First-principles data

With MACE-MPA-0 (machine-learned potential), we obtain for ZnLa2PbO6 in R-3 a lowest optical-branch frequency at the BZ center (negative for an imaginary mode) of 50.09 1/cm. With HISS, we obtain for CTe2 in Cmce a theoretical band gap of 1.54 eV. Calculations on U₂NiZnSn₂ in P6̄m2 with GGA-PBEsol yield a magnetic moment per atom of 0.80 Bohr magnetons per atom. Calculations on Y3Cd2Al7 in R-3m with GGA-PBEsol yield a heat of formation of -0.38 eV per atom.